First-principles data

| Compound | Space group | System | Functional | Remark | Result |
|---|---|---|---|---|---|
| TiNb3S6 | P6_322, hexagonal | - | DFT-r2SCAN | doubtful: the run may have ended in a false, metastable or unconverged electronic or spin state | average DOS within approximately ±0.4 eV of the Fermi level 0.298 states/eV per atom; electron spin polarization in an energy window around E_F 82.55 % |
| SnGeSi | P-3m1, trigonal | neutral point defect Si_Sn, supercell of 24 atoms | DFT-PBEsol | - | average DOS within approximately ±0.4 eV of the Fermi level 0.229 states/eV per atom |
| (10-10) Ni7Cu2 surface | P-62m, hexagonal | 5.9-Å-thick slab | BEEF-vdW | doubtful: it includes the strain energy of another functional's geometry | E_surf 1.7 J/m2 |
| Ga4AlSb5 | F222 | Se substituting for Sb (site 3 of 3), 1 in 15 | PET-OMAD-S (machine-learned potential) | - | ΔE_sub -0.5 eV |
| (11-20) K2PbSnAs2 surface | P3m1, trigonal | 4.2-Å-thick slab | BLYP | - | electron affinity χ 2.4 eV |
| (100) GaMoO4F surface | P4/nmm, tetragonal | 13.6-Å-thick slab | DFT-HSE06 | - | electron affinity χ 4.6 eV |
| Au6Ag5Ge | Immm | (001) surface, 12.2 Å film | DFT-PBEsol | doubtful: the k-mesh, or the interpolation on it, may be too coarse | average DOS within approximately ±0.2 eV of the Fermi level 0.250 states/eV per atom |
| (11-20) SrPtGa surface | P-6m2, hexagonal | 8.6-Å-thick slab | DFT-PBEsol | doubtful | average DOS within approximately ±0.2 eV of the Fermi level 0.526 states/eV per atom |
| Ba2CuZnO4 | P4/mmm, tetragonal | point defect Li_Cu, 1/4 substitution | DFT (LDA) | - | average DOS within approximately ±0.4 eV of the Fermi level 0.095 states/eV per atom |
| Ag3Zn2Al6 | R-3m, rhombohedral | point defect Ga_Al (next to 9 Al and 3 Zn), 1/24 substitution | r2SCAN+D3(BJ)-ATM | - | average DOS within approximately ±0.4 eV of the Fermi level 0.310 states/eV per atom |
| ScHfN | P3m1, trigonal | neutral point defect V_Hf, supercell of 27 atoms | DFT-r2SCAN | - | average nearest-neighbor outward relaxation at the defect site 0.139 Å; maximum change in position of a host atom 0.140 Å |
| Ti2MoSi2 | P4/mbm, tetragonal | neutral point defect Ti_Mo, 40-atom cell, μ_i = μ_i(pure element) | DFT (LDA) | doubtful: it includes the strain energy of another functional's geometry | formation enthalpy -0.5 eV |
| (100) LiMgBN2 surface | I-4m2, tetragonal | 3.8-Å-thick slab | HSEsol | doubtful: it includes the strain energy of another functional's geometry | E_surf 0.7 J/m2 |
| ScNiAl2 | - | (001) thin film, around 13 angstroms thick, outermost aluminum swapped out for tin | HISS | doubtful: the average over energy may be far from the value at the Fermi level itself, and can even change the other way | average DOS within approximately ±0.2 eV of the Fermi level 0.529 states/eV per atom |
| ScGeSe | P4/nmm, tetragonal | point defect Y_Sc, 25% Y-doped | r2SCAN+SOC | - | average DOS within approximately ±0.4 eV of the Fermi level 0.366 states/eV per atom |
| (010) InGa3N3As surface | Cm, monoclinic | 7.0-Å-thick slab | DFT-PBEsol | - | IP 5.2 eV |